Simulation summary

compound  symmetry  method  computed electronic band gap [eV]
Li3CuO2  Ibam, no. 72  HSE06  3.18